With PET-OMat-S (machine-learned potential), we obtain for In4Ga3BAl2Sb10 in C2 a G_VRH of 24.08 GPa, a Young's modulus E in the Hill approximation of 61.16 GPa, a highest zone-center phonon frequency of the computed cell of 442.7 cm⁻¹, a mixing energy relative to In2Ga2AlSb5 and In2B2AlSb5 in the C2221 structure of 1.230 meV per atom, a ν (Hill average) of 0.270 and an empirically estimated Vickers hardness of 3.637 GPa.
With PBEsol, we obtain for the (11-20) facet of ordered In0.75Ga0.25N in R3m (t_film = 8.6 Å) a surface energy of 1.39 J/m².
With PBEsol, we obtain for the (010) facet of MoSi2C3 in Imm2 (t_film = 4.8 Å) a computed band-gap energy of 0.00 eV.
Calculations on HfSnW2O10 in Pm with PBEsol yield a formation energy of -2.25 eV per atom.
Calculations on a (0001)-cut slab of Ag (t ≈ 7 Å, outermost Ag atoms replaced with Cu) with PBEsol yield an average nearest-neighbor distance of 2.657 angstrom, a geometric thickness (center to center of the outermost atoms) of 4.170 angstrom and a nearest-neighbour separation between a substitutional atom and the host film of 2.657 angstrom.
Calculations on the (11-20) surface of LuCuS2 in P3m1 (5.7 Å film) with PBE (remark: doubtful: it includes the strain energy of another functional's geometry) yield a surface energy of 0.81 J/m².
With LDA, we obtain for a phosphorus dopant on a sulfur site (P(S)) (next to 3 Cd and 1 Hg) in ordered Cd0.5Hg0.5S in R3m (1 in every 14 substituted) (remark: doubtful: it includes the strain energy of another functional's geometry) a substitutional energy of 2.11 eV.
Calculations on a neutral S vacancy (site 2 of 2) in 4H-ZnS in P63mc (under -1.5% of biaxial strain in the (0001) plane, 32-atom cell) with HSE06@PBE yield a computed width of the largest electronic gap close to EF of 2.514 eV and a computed energy gap between occupied and unoccupied states of 2.514 eV. When undoped ZnS (4H, P63mc) is measured, the band gap is 3.85 eV.